Simulation summary

Q: What does r2SCAN give for Pb substituting for Ga (site 2 of 2) in Sc9Ga3O2 in P-3m1 (1 in 6)?
A: The substitution energy is 0.4 eV.

Q: What does HSE06 give for a vanadium dopant on a Ta site in ordered Ta0.25Nb0.75W0.75Mo0.25 in R3m (1 out of 4)?
A: The substitution energy is 0.2 eV.